r2SCAN gives palladium diffusion via vacancies in TiTaN2 in I4_1/amd (ordered alloy, substitutional on the N site, paired with a N vacancy) (remark: this method missed its lab check) an Ea for diffusion at constant cv of 2.62 eV. HSE06 on r2SCAN+rVV10 geometries gives Ca/O co-doped Al0.75Sc0.25N (4.17% Ca on metal sites, 4.17% O on anion sites) constrained to the flat-layered hexagonal geometry (fully relaxed, single Al34Sc12Ca2N46O2 SQS) (remark: not checked against measurements) a ΔE relative to wurtzite of 122.8 meV per formula unit. PBEsol on rescaled r2SCAN geometries predicts that a free-standing wire, 0.84 nm across and running along [110], of ditantalum silicide in I4/mcm (Ta20Si10 per period, 30 atoms in total) (remark: partly reconstructed from the ideal cut) has a largest local magnetic moment on any atom of 0.07 Bohr magnetons, a minimum atomic magnetic moment m_min (negative when opposite to the largest moment) of -0.01 Bohr magnetons and a summed site magnetic moments Σm_i per 30-atom cell of 0.28 Bohr magnetons. rev-vdW-DF2 gives Co(PF3)4* → Co(PF3)3* + PF3* on Co(0001) (remark: this method missed its lab check) a forward activation barrier from the adsorbed reactant of 0.55 eV. rev-vdW-DF2//r2SCAN+rVV10 gives the etch step *Al + *OH + HF(g) + H2O(g) → *Al-F + H2O(g) + H2O(g) (HF turning OH into H2O, with H2O as the proton's relay) on (10-10)-oriented AlN with one Al–OH bond per surface Al and one N–H bond per surface N (in-plane cell area of 0.93 nm²) (remark: not checked against measurements; the surface is metastable, as it has a lower form) a pre-reaction coadsorption energy of the two molecules (negative values indicate binding) of -1.17 eV, a net energy change from isolated reactants to isolated products of -0.40 eV, an energy of reaction for the most favourable site examined, with reactants and products at infinite separation of -0.40 eV, an adsorbed product complex energy with respect to the isolated reactants of -1.31 eV and a total desorption energy of the two gaseous products of 0.91 eV. r2SCAN ΔSCF on r2SCAN+rVV10 geometries gives a Si atom (in C3H9Si; bonded to 3 C, and to O of the surface) of reacted SiHMe3 (split into C3H9Si (on O) and H (on La)) on clean (0001) surface of hexagonal La2O3 (coverage 0.83 × 10¹⁴ cm⁻²) (remark: not checked against measurements; other products may be lower; a little less sure, as it converged slowly) a core-level Si 2p3/2 binding-energy shift (relative to Si bonded to H and 3 C in gaseous SiHMe3) of -0.54 eV and a final-state (screening) part of the Si 2p3/2 shift (relative to Si bonded to H and 3 C in gaseous SiHMe3) of -1.12 eV. DD-PBE0 on HSE06 geometries gives W_i in wurtzite gallium(III) nitride in P6_3mc (charge +1, spin 1/2, about Cs symmetry, nucleus: Ga with 4 N at 1.93 to 1.96 Å, 4.01 Å from the atom with the most spin, mean of 2 alike) a site spin magnetisation (Voronoi-cell integration) of 0.002 electrons. HSE06 gives Al_Ti-H_i in rutile titania (charge -1, spin 1/2, about C1 symmetry, nucleus: O with 3 Ti at 1.88 to 2.04 Å, 2.04 Å from the atom with the most spin) a smallest-magnitude principal value of the ¹⁷O hyperfine tensor of 0.58 MHz, an intermediate-magnitude principal value of the ¹⁷O hyperfine tensor of 7.42 MHz, a ¹⁷O A-tensor eigenvalue of largest magnitude of 8.86 MHz and a core-polarisation term of the isotropic ¹⁷O HFCC of -1.03 MHz.